First-principles data

At the RPBE level, Ti-doped Rh Σ5 (210)[001] symmetric tilt grain boundary (fcc) (1 solute atom per 0.81 nm²) (remark: the same calculation in r2SCAN missed its lab check) shows a segregation energy from a substitutional site in bulk Rh (negative if bound) (most stable site) of -0.07 eV.

At the DFT (PBEsol) level, Ti at the Rh/TiN coincidence interface (Rh(111) ∥ TiN(111), Ti-terminated) (interfacial solute density of one atom per 1.00 nm², 16:13 surface cells in coincidence at 13.9°, TiN side strained by -0.4% and -0.4%) (remark: not checked against measurements; an idealized interface, with no sites tried inside the TiN) shows a segregation energy from a substitutional site in bulk Rh (negative if bound) (most stable site) of 0.11 eV.